| compound | space group | system | functional | remark | result | measured |
|---|---|---|---|---|---|---|
| Mg₃GeO₄ | Cm | - | PBE0@PBE | - | calculated energy gap 3.64 eV | - |
| WO2 | Fm-3m | - | r2SCAN meta-GGA | doubtful: it includes the strain energy of another functional's geometry | energy relative to the P63/mmc phase 535.3 meV/atom | - |
| Zn₂PbPSb | P4mm | - | PW91 | - | average volume per atom 25.9 Å3/atom | - |
| Zn₂Mg₂S₃Se | P3m1 | - | DFT (PBEsol) | - | average volume per atom 21.7 Å3/atom | - |
| Al₃Ga₂YN₆ | Cm | - | PET-MAD-S 1.6 (machine-learned potential) | without LO-TO splitting | maximum zone-center phonon frequency (no LO-TO splitting) 818 cm^-1 | - |
| TiZrSc₄Ba₂O₁₂ | Pm | - | DFT (PBEsol) | doubtful | electron effective mass 5.39 m0 | - |
| MoNbTiN₃ | P3m1 | - | revTPSS | - | D(E) averaged from about 0.2 eV below to about 0.2 eV above E_F 0.441 states/eV per atom | - |
| Cr₄Sc₂O₉ | Pbam | - | PBE+U | - | maximum local spin moment 2.940 Bohr magnetons | - |
| AlGaSc₂N₄ | P4/mmm | - | vdW-DF-cx | - | elastic tensor component C33 359.1 GPa; elastic tensor component C44 167.9 GPa; Poisson's ratio (Voigt–Reuss–Hill average) 0.196; longitudinal acoustic velocity (polycrystalline average) 9.266 km/s; polycrystalline transverse sound velocity 5.699 km/s; elastic-constant Debye temperature T_D 859.1 K | - |
| RbCaScN2 | P-4m2 | - | DFT (PBE) | - | theoretical density 2.713 g/cc; nearest-neighbor distance averaged over all atoms 2.485 angstrom; a-axis length 4.270 angstrom; c-axis lattice parameter 6.663 angstrom; mean Ca-site bond distance (CN = 4) 2.276 angstrom | - |
| Al₄MnHgSe₈ | F4̄3m | - | DFT (PBE) | not the ground state | electron effective mass 0.06 m0 | - |
| Al₂LuLaO₆ | I4̄2m | - | DFT (PBE) | - | electron effective mass 0.75 m0 | - |
| MoW₅N₆ | Pmm2 | - | PET-OMAD-S (machine-learned potential) | - | lowest zone-centre optic mode frequency (negative when imaginary) 71.90 cm^-1 | - |
| monoclinic indium monoselenide | C2/m | - | r2SCAN+D3(BJ)-ATM | doubtful: it relaxed to a cell whose proportions differ from the given one's by over 8% | calculated minimum direct energy gap 1.662 eV | InSe (hexagonal layered): smallest direct gap 1.4 eV |
| CdZnW2O8 | P2 | -3% biaxial strain in the (001) plane, other dimensions held | DFT (PBEsol) | doubtful | reciprocal of the direction-averaged inverse hole effective mass 1.005 m0 | - |
| Mo2Re2ZnAl | Cm | - | revPBE | - | D(E) averaged from about 0.2 eV below to about 0.2 eV above E_F 0.555 states/eV per atom | - |
| ScGaIn₂N₄ | Pm | on the lattice of In2GaAlN4 | r2SCAN meta-GGA | - | calculated minimum direct energy gap 1.519 eV | - |
| VSi | Amm2 | - | MACE-MPA-0 (machine-learned potential) | doubtful: it relaxed to a cell whose proportions differ from the given one's by over 8% | average volume per atom 13.0 Å3/atom | - |
| In6GaAlN8 | Pm | at 6 GPa | PET-MAD-S 1.6 (machine-learned potential) | - | average volume per atom 13.8 Å3/atom | - |
| Al₂TlCAs | P4mm | - | DFT (PBEsol) | doubtful | D(E) averaged from about 0.2 eV below to about 0.2 eV above E_F 0.098 states/eV per atom | - |
| CoVSi | Pnma | -0.5% biaxial strain in the (001) plane | DFT (PBE) | - | longest Co bond length in the first coordination shell 2.275 angstrom; out-of-plane strain ε_⊥ for the (001) orientation 0.381 % | - |
| B2NP | P-6m2 | - | rev-vdW-DF2 | - | elastic tensor component C44 8.63 GPa; Poisson's ratio (Voigt–Reuss–Hill average) 0.293 | - |
| ZnMgO₂ | P3m1 | +1.5% biaxial strain in the (11-20) plane | PBEsol+D3 | - | strain-induced change in total energy 2.299 meV/atom; ⟨σ_∥⟩ (tension positive) 2.249 GPa | - |
| TlInCu₂Co₂ | P6̄m2 | - | DFT-LDA | - | magnetization M 0.37 Bohr magnetons per atom | - |